Crystal	Symmetry	Case	Functional	Remark	Result
MgMnGeTe3	Pmn21	-	r2SCAN+rVV10	-	net magnetic moment 0.0 μB per atom
Mg4Sc5Ti3S16	R-3m	-	DFT-r2SCAN	the magnetic order is undecided	largest atomic moment 0.81 μB; magnetisation 0.06 T; lead of parallel spins over the best other order 0.0 meV per magnetic atom
LiGaSn2P4	I-4	light: lamp, lifetime: 1, gap: HSE06, bands: semilocal	a photovoltaic cell's simulation (drift-diffusion, with HSE06's gap and AMSET on r2SCAN's bands)	-	cell efficiency under the lamp 25.3 %; open-circuit voltage under the lamp 0.71 V; short-circuit current per watt under the lamp 467 mA/W; fill factor under the lamp 76 %
CaLa2As2Te	P3m1	-	r2SCAN+rVV10	-	volume 30 Å³ per atom
VWCu2	P4/nmm	-	DFT-r2SCAN	-	volume 13 Å³ per atom
Cr4S5	Cmcm	-	DFT-r2SCAN	-	density 4.06 g/cm³; energy above competing phases 51 meV/atom; cohesive energy 4.13 eV/atom; states at Fermi level 0.34 per eV per atom
AcMnN2	Pmmn	-	DFT-r2SCAN	the crystal is unstable	energy to give off N2 2.97 eV per molecule
Sr7Cu4Tc6O21	P-1	-	r2SCAN+U	-	density 6.16 g/cm³; energy above competing phases 34 meV/atom